First-principles data

1. Ir1 Si1 Ti1 [#62], $\mathrm{Li_{Ti}}$ defect, site fraction 1/8: HSE06 hybrid DFT density of states within about 0.4 eV of the Fermi level 0.298 states/eV per atom
2. Sn3Te [P4/mmm], Pb substituting for Sn (next to 4 Sn and 2 Te), 1 in 24: GGA-PBEsol density of states within about 0.4 eV of the Fermi level 0.449 states/eV per atom